Computed values

| compound | space group | case | functional | remark | computed band-gap energy [eV] |
|---|---|---|---|---|---|
| InBSb2 | P-4m2 | +0.8% uniaxial strain along [001] | r2SCAN | - | 0.00 |
| Ag2HgGeS4 | I-42m | - | optB86b-vdW | - | 0.20 |
| Pd3AgCu2 | P-3m1, trigonal | sheared by +2.4% between the [11-20] and [0001] axes | HISS | - | 0.00 |
| CaAu2In | Fm-3m | - | HISS+SOC | - | 0.00 |
| Pd3Se2 | R32 | at 2.5 GPa | PBEsol+SOC | - | 0.00 |
| MgZn2Te3 | P3m1, trigonal | with the lattice vectors of MgCd2Te3 | HSE06 | - | 1.68 |
| ZnAsS3 | C2/m, monoclinic | with the lattice vectors of ZnPS3 | r2SCAN+rVV10+SOC | - | 1.82 |
| In4AlAs2Bi3 | Imm2, orthorhombic | with the lattice vectors of In4AlAs2Sb3 | PBEsol | - | 0.00 |
| ZrSn2S2Se4 | P-3m1, trigonal | - | rVV10 | - | 0.21 |
| SiGe3 | R-3m | - | SOGGA | - | 0.29 |
| Nb5Co | P2/m | - | HSE12s | doubtful: the cell isn't fully relaxed | 0.00 |
| CsNaTiO3 | Cmcm | - | r2SCANh | - | 4.87 |